| crystal | space group | functional | remark | harmonic mean of the directional hole effective masses [m_e] |
|---|---|---|---|---|
| filled beta-cristobalite-type CsTaN2 | Fd-3m, cubic | N12-SX | doubtful | 0.530 |
| InGaV2O8 | C2/m | PBEsol | doubtful | 1.875 |